Calculated properties

Crystal  Symmetry  Functional  Result
HfCuGe  P63/mmc  PBEsol  DOS within ~0.2 eV of E_F 0.330 states/eV per atom
MnRuRhGe  #216  vdW-DF2  DOS within ~0.2 eV of E_F 0.681 states/eV per atom; mean magnitude of the group velocity on the Fermi surface 2.085 10⁵ m/s; spin polarization P close to the Fermi level 92.12 %; maximum site-projected spin moment 3.376 μ_B